| formula | case | method | remark | result |
|---|---|---|---|---|
| amorphous In-Ga oxide (In:Ga = 1:1) | O atom (bonded to 3 Ga; 3.11 Å from the defect) at an O vacancy holding two H (charge +2; as one H on metal and a hydroxyl; the missing O was bonded to 1 In and 2 Ga; nearest metals In at 2.0 Å, Ga at 2.2 Å, Ga at 2.2 Å, Ga at 3.2 Å and In at 3.3 Å) | LAK on r2SCAN geometries | such values missed their lab check; a learned potential made the glass; the structure isn't a minimum in HSE06 | quadrupole coupling C_Q of ¹⁷O 3.80 MHz |
| diamond cubic elemental silicon | As_Si-F_i associate, charge +1, spin 1/2, about Cs symmetry, nucleus: F with 2 Si at 1.73 to 1.84 Å, part of the defect, 1.84 Å from the atom with the most spin | HSE06 hybrid DFT | this charge is never the stable one; probably depends on the cell's size; rough, as it's sensitive to the k-mesh; in a test radical the isotropic part was over 25% off the all-electron value | principal ¹⁹F hyperfine value (smallest in size) 238 MHz; principal ¹⁹F hyperfine value (middle in size) 239 MHz; principal ¹⁹F hyperfine value (largest in size) 258 MHz; core-polarization part of the isotropic ¹⁹F hyperfine coupling 2.26 MHz |
| an isolated pair of neutral Xe and Os atoms | lowest electronic state found, relative to the separate atoms | scalar-relativistic r2SCAN | not checked against measurements; lacks spin-orbit coupling, which matters here | interaction energy (2 Å apart) 4.830 eV; interaction energy (2.2 Å apart) 2.161 eV; interaction energy (2.4 Å apart) 0.938 eV; interaction energy (2.6 Å apart) 0.342 eV; interaction energy (2.8 Å apart) 0.090 eV; interaction energy (3 Å apart) -0.011 eV |
| low-density a-InGaZnO4 (ρ = 5.24 g/cm³) | O atom (bonded to 1 In, 1 Ga and 1 Zn at 1.87 to 2.10 Å), defect-free, quenched sample 4 | LAK on r2SCAN geometries | such values missed their lab check; a learned potential made the glass | quadrupole coupling C_Q of ¹⁷O 3.86 MHz |
| gas-phase electron-impact dissociative ionization C2F + e⁻ → F⁺ + C2 + 2e⁻ | parent molecule: fluoroethynyl radical | CCSD(T)//ωB97X-D3(BJ) | not checked against measurements | thermochemical threshold energy at 0 K 21.98 eV |
| atomic H adsorbed on bare tetragonal SrTiO3(001), SrO-ended | coverage 0.83 per nm² | RPBE-D3//r2SCAN+rVV10 | not checked against measurements; a self-trapped state could be lower; the gap nearly closes, so it's sensitive to the cell and method; the real surface's reconstruction is left out; a bond of the surface opens | adsorption energy (negative if bound) -2.36 eV; adsorption energy (against half a free H2 molecule) -0.07 eV |
| non-crystalline SiO2 with 4.1 surface OH groups per square nanometer | tetrakis(dimethylamido)hafnium adsorbed on a full inhibitor layer of trimethoxy(propyl)silane (bound by Si(nPr)(OMe)3 + H* → SiC5H13O2* + CH4O; 2.8 per nm²), 1.45 nm² cell | ωB97M-V//r2SCAN+rVV10 | not checked against measurements; one patch of a glass that a learned potential made; the slab has a lower form | molecular adsorption energy (negative if bound) -0.76 eV |
| wurtzite zinc monoxide | point defect La_Zn, with the pure elements as reservoirs | HSE06 hybrid DFT | a hybrid suits this metal reservoir poorly; not checked against measurements | formation energy with Fermi level in mid gap -4.08 eV; most stable charge with Fermi level in mid gap 1 e; formation energy with Fermi level at valence band top (charge +1) -5.36 eV |
| N DB (backed by 2 Ga + 1 Al) near the Al2O3/Al0.25Ga0.75N(0001) interface | 1.3 Å into the Al0.25Ga0.75N from interface 2, the N face, (000-1), of Al0.25Ga0.75N against Al2O3 | HISS | one site in one model; the same calculation in HSE06 failed its lab check on Si and SiC | transition level above valence band of Al0.25Ga0.75N (0/-1) 2.01 eV |
| rutile niobium(IV) oxide | r2SCAN structure | r2SCAN + Boltzmann transport with a constant mean free path | this method missed its lab check; the lattice has imaginary phonons at 295 K in one or more functionals; so anisotropic that a polycrystal's value can lie far from the mean | apparent carrier density from the size of the mean Hall coefficient at 295 K 4.02 ×10²² cm⁻³; Hall mobility at 295 K per nm of mean free path 1.36 cm²/(V s) |
| scission of surface-bound Rh(CH2CHCH2)2 into surface-bound Rh(CH2CHCH2) and CH2CHCH2 on Rh(111) | - | rev-vdW-DF2 | this method puts whole depositions too far uphill | reaction energy (each species adsorbed separately) -0.19 eV |
| CH3CH2CHC* → CH3CHCHC* + H* step on the Al-terminated γ-TiAl(110) slab | - | rev-vdW-DF2 | - | C-H distance in the transition state (breaking bond) 1.76 Å; magnitude of the transition state's imaginary frequency (rigid slab) 673 cm-1; net Bader charge on the adsorbate in the transition state -2.32 e; zero-point correction to the forward barrier -0.18 eV |